Simulation summary

When Ta impurity in CuAl2 (copper dialuminide) (I4/mcm) (chemical potentials bounded by the elemental phases or spontaneous vacancy formation, competing compounds not considered) is calculated with optB86b-vdW on r2SCAN geometries (remark: the same calculation in r2SCAN missed its lab check), the equilibrium activation energy of diffusion by Al vacancies, from its most stable site (Cu-rich) is 1.88 eV and the equilibrium activation energy of diffusion by Al vacancies, from its most stable site (Al-rich) is 2.12 eV.